Simulation summary

crystal	space group	case	functional	remark	average electron effective mass [mₑ]
magnesium telluride (MgTe)	F-43m	1.5 GPa	MGGAC	-	0.38
C13H10N4O5	C2	1.5 GPa	r²SCAN+D3(BJ)-ATM	doubtful	3.05
C16H8N2	P-1	-	r²SCAN+rVV10	-	2.15
Pb4CdS4Te	I4/m	uniaxial [100] strain of +0.5%	PBEsol	-	0.22
CaTiCl6	R-3	-	PBEsol	doubtful	2.43
BeCuGaSe3	Cc	-	PBEsol	doubtful: it relaxed to a cell whose proportions differ from the given one's by over 8%	0.12
Pb3SnTe3S	Cm	-	r2SCAN	-	0.17
Pb6Zn4Se4TeS5	Pm	on the lattice of Pb6Sn4Se4TeS5	PBEsol	-	0.26